First-principles data

Mo in Im-3m, step along [0-11] (that of faces tilted towards (100)) on the (211) surface, unreconstructed, one layer high, from the vicinal (12 5 5) surface with terraces 15.3 Å wide by PBEsol (remark: the same calculation in r2SCAN+rVV10 missed its lab check; depends on the convention for the terraces' area, here their perpendicular projection) => E_step per period along the step 465 meV, E_step per unit length 105.1 meV/Å
amorphous InGaZnO4, In atom (bonded to 5 O; 2.55 Å from the defect) at interstitial H (charge +1; as a hydroxyl; nearest metals Ga at 2.3 Å, Zn at 2.5 Å, Zn at 2.5 Å, In at 2.6 Å and Zn at 2.7 Å) by LAK on r2SCAN geometries (remark: such values missed their lab check, which had only other elements; a learned potential made the glass) => C_Q (e²qQ/h) of ¹¹⁵In 185 MHz
monoclinic HfO2, Zr_Hf-V_O associate, O site, CN = 4 (Hf), d_avg = 2.20 Å, M = 1 μB (q = +1), 0 μB (q = 0), metastable at q = +1 by DD-r2SCAN (remark: such barriers missed their lab check, and real ones can be far lower) => classical electron capture barrier at charge +1 from the configuration coordinate diagram 0.56 eV, Marcus-theory energy barrier to electron capture, initial charge +1 0.52 eV
neutral Rh atom interacting with a neutral Ta atom in vacuum, lowest potential curve found, separated-atom asymptote set to zero by scalar-relativistic PBE0 (remark: not checked against measurements) => interaction energy at a separation of 0.35 Å 10874.2 eV, interaction energy at a separation of 0.4 Å 7430.8 eV, interaction energy at a separation of 0.45 Å 5159.8 eV, interaction energy at a separation of 0.5 Å 3624.8 eV, interaction energy at a separation of 0.6 Å 1927.7 eV, interaction energy at a separation of 0.7 Å 1094.2 eV
EtCp-covered Ni(111), simulation cell of 1.32 nm² in the surface plane by optB88-vdW//rev-vdW-DF2 (remark: not checked against measurements; a forced packing, past saturation) => mean energy of formation per adsorbate from CH4(g) and H2(g) at 3.8 per nm² 6.13 eV
a-SiO2 (4.1 OH/nm²), reaction O-H* + HfCpCl3 → O-HfCl3* + CpH (HfCpCl3 = trichloro(cyclopentadienyl)hafnium) at a full inhibitor layer of (dimethylamino)trimethylsilane (bound by SiMe3(NMe2) + H* → SiC3H9* + C2H7N; 2.8 per nm²), less one molecule per cell,, supercell area 1.45 nm², p_gas = 10 Pa by transition-state theory on r2SCAN+rVV10 (remark: not checked against measurements; one patch of a glass that a learned potential made; the slab has a lower form; with estimated vibrations) => log10 of the site-normalised net rate (s⁻¹) at 150 °C, parallel reactions not considered -11.0, log10 of the site-normalised net rate (s⁻¹) at 250 °C, parallel reactions not considered -9.4, log10 of the site-normalised net rate (s⁻¹) at 350 °C, parallel reactions not considered -8.3
wurtzite ZnO with Mg on 25% of the cation sites, with the dopants filling adjacent basal planes in turn, stress-free, Zn36Mg12O48 cell by r2SCAN (remark: not checked against measurements) => lattice constant a 3.248 Å, unit-cell dimension along the c axis 5.173 Å
a-Si3N4 slab terminated by NH2 (4.3 nm⁻²) and NH (4.3 nm⁻²), reaction N-H* + Hf(MeCp)2Me(OMe) → N-Hf(MeCp)2(OMe)* + CH4 (Hf(MeCp)2Me(OMe) = methoxo(methyl)bis(methylcyclopentadienyl)hafnium) at a full inhibitor layer of acetylacetone (enol) (bound by Hacac + NH2* → C5H7O2* + NH3; 3.4 per nm²), less one molecule per cell,, supercell area 1.16 nm², p_gas = 10 Pa by transition-state theory on rev-vdW-DF2//r2SCAN+rVV10 (remark: not checked against measurements; an unconfirmed saddle; its edge-sharing tetrahedra may be unusually reactive; one patch of a glass that a learned potential made; the slab has a lower form; with estimated vibrations) => Arrhenius activation energy of the reaction from the adsorbed state at 250 °C 2.12 eV, log k (base 10, k in s⁻¹) for the surface reaction from the adsorbed state at 250 °C -10.2, lg(k_rev/s⁻¹), T = 250 °C 4.1, log10 of the reaction probability per impingement at T = 250 °C -22.3
decomposition of surface-bound CH3C(CH2)CH3 to surface-bound CH3C(CH)CH3 and hydrogen adatom on Ru(10-11) by r2SCAN+rVV10//rev-vdW-DF2 (remark: the same calculation in rev-vdW-DF2 missed its lab check) => energy barrier for the surface reaction from the adsorbed initial state 0.32 eV, transition-state level on the energy profile, with the gas-phase reactant as zero -1.57 eV
α-Al2O3(0001), hydroxylated, 15.3 bridging OH groups/nm², reaction O-H* + W(NtBu)2(NMe2)2 → O-W(NtBu)2(NMe2)* + HNMe2 (first ligand exchange), 1.37 nm² slab cell by r2SCAN+rVV10 (remark: this method missed its lab check on barriers; a lower path may exist; includes a rearrangement after desorption) => overall barrier height, largest energy difference between any state and a later, higher one, counting desorption 0.75 eV
halfway point of 1/6[11-2] slip on the (111) plane in random fcc Ag0.75Zn0.25, local composition same as the bulk alloy (unsegregated) by PBEsol on r2SCAN geometries (remark: not checked against measurements) => γ-surface energy 87.6 mJ/m²
diamond cubic Si in Fd-3m, B on Si's site next to S on Si's site, charge 0, C3v symmetry, local vibrational mode: the only one, 2-fold degenerate by r2SCAN => fractional contribution of the defect's boron atom to the kinetic energy of the mode 0.79, greater of the fractional contributions to the mode kinetic energy from the 2 Si neighbours 2.01 Å away from the B of the defect 0.07, fraction of the mode's kinetic energy on a Si atom 2.01 Å from the defect's B atom (smaller fraction of 2 such atoms) 0.07, fraction of the mode's kinetic energy on a Si atom 2.02 Å from the defect's B atom 0.07
TS for inward diffusion of S at Rh(111), sulfur coverage 1.8 nm⁻², connecting the most favorable sites at most 2.15 Å and 2.15–4.3 Å beneath the surface by rev-vdW-DF2 (remark: the saddle leads to a state with a displaced host atom) => h_S above the clean-surface top atomic plane -0.27 Å, d_min(S–Rh) 2.12 Å, AIM atomic charge q_S -0.19 e
[AgI3]²⁻ dianion in the aqueous phase, trigonal planar, singlet by ωB97M-V/SMD//B3LYP-D4 with no outer waters => WBI(Ag–I) 0.26
•Si≡(Ge,O,Si) dangling bond near the interface of the HfO2/SiO2/Si0.75Ge0.25(001) stack with the Si0.75Ge0.25 strained to Si, 0.6 Å into the Si0.75Ge0.25 from interface 1, the upper (001) face of Si0.75Ge0.25 against SiO2, total charge 0, reaction: Si-H + H′2 → Si-H′ + HH′ by r2SCAN (remark: one path at one site in one model; the same calculation in HSE06 missed its lab check) => initial state (IS) energy with the noninteracting neutral passivated defect and H2 gas molecule as the reference 0.56 eV, final-state energy EFS measured from the neutral passivated site and gas-phase H2 at infinite separation 0.22 eV
4H-SiC in P63mc, hexagonal, Ag_Si, lowest formation energy configuration for each q by r2SCAN (remark: not checked against measurements) => relaxation volume in charge state 0 8.8 Å^3, strain derivative of the formation energy in charge state 0 under tensile biaxial strain in the (001) plane -224 meV/%, formation energy change per unit tensile strain under [100] uniaxial stress, defect charge 0 -89 meV/%
the reaction HCOOH* → CHOH* + O* on Ir(211) by rev-vdW-DF2 (remark: not checked against measurements) => ΔE of reaction with adsorbates at infinite separation -0.60 eV
gas-phase dissociative ionization e⁻ + NEt2 → CH3CHNCH2CH3 + H⁺ + 2 e⁻, parent molecule: diethylaminyl radical by r2SCAN-D4//ωB97X-D3(BJ) (remark: not checked against measurements) => thermochemical onset at 0 K 15.04 eV
gas-phase dissociative electron attachment e⁻ + GaMe2Ph → GaMePh⁻ + CH3 by r2SCAN-D4//ωB97X-D3(BJ) (remark: not checked against measurements) => thermochemical onset at 0 K 1.86 eV
Cu in Fm-3m, cubic, freestanding 0.76 nm (110) film, decomposed using atomic-sphere projections, conduction along [1-10] at 300 K, film of 6 atomic planes by r2SCAN => layer-resolved ballistic conductance fraction (layer 1 from the top) 16.2 %, layer-resolved ballistic conductance fraction (layer 2 from the top) 17.2 %, layer-resolved ballistic conductance fraction (layer 3 from the top) 16.6 %
dissociation of an isolated C2F5CN molecule into CF2CF2CN and F⁻ upon capture of a free electron, parent molecule: pentafluoropropionitrile by ωB97M-V//ωB97X-D3(BJ) (remark: not checked against measurements) => thermochemical onset at 0 K 2.01 eV
polar orthorhombic Hf0.5Zr0.5O2 with Ti substituting for 6.25% of the cations, (001) thin film under -1% epitaxial strain, equal biaxial, one Hf15Zr15Ti2O64 SQS supercell, single-domain, Cartesian 1 along the longest lattice vector of the polar cell, 3 along +P with fluorite as the zero of polarization by r2SCAN (remark: not checked against measurements) => d33,f along the film normal -3.22 pm/V
gaseous CF3CF2CHF2, name: 1,1,1,2,2,3,3-heptafluoropropane by ωB97M-V//ωB97X-D3(BJ) => first adiabatic ionization energy 11.73 eV
gaseous TaO(OMe), name: methoxooxotantalum by ωB97M-V//ωB97X-D3(BJ) (remark: spin-contaminated) => ΔE(singlet → triplet) excluding zero-point energy 0.46 eV